[B3LYP-D4/C-PCM] the fourth transition state in the aqueous cleavage of the Ge-O bond of Ge(OH)2F-OSiH3 (a cluster model of SiGe's oxide) by HF2⁻, 3 further explicit waters, etchant at 1 mol/L, associative path; at this point: Ge-O breaks: Ge–O distance to the leaving group = 2.890 Å, abs(ν_imag) = 59 cm-1
[PBEsol] HfO2 (polar orthorhombic Pca2₁) doped with Al on 6.25% of the cation sublattice and charge-balanced by vacancies on 1.56% of O sites, epitaxially strained to the (001) plane of the polar phase at +2% biaxial strain, in its own lowest-energy orientation, single Hf30Al2O63 SQS (remark: not checked against measurements): energy relative to the polar orthorhombic Pca2_1 film = -12.5 meV per formula unit